We ran HSE06 on r2SCAN geometries on an In atom (bonded to 5 O; to 6 O without the defect; 3.95 Å from the defect) at an O vacancy (charge 0; the missing O was bonded to 2 In and 1 Ga; nearest metals Ga at 1.1 Å, In at 2.0 Å, In at 3.0 Å, Zn at 3.2 Å and In at 3.6 Å) in amorphous phase of InGaZnO4 (270 K/ps quench) (remark: such values missed their lab check, which had only other elements; a learned potential made the glass; includes a lasting rearrangement of the glass) and found that its ¹¹⁵In C_Q is -353 MHz. We ran HSE06 on r2SCAN geometries on an In atom (bonded to 5 O at 2.02 to 2.29 Å) in amorphous oxide with a metal composition of In:Ga:Zn = 4:1:1 (no defects, quench #1) (remark: such values missed their lab check, which had only other elements; a learned potential made the glass) and found that its ¹¹⁵In C_Q is -256 MHz.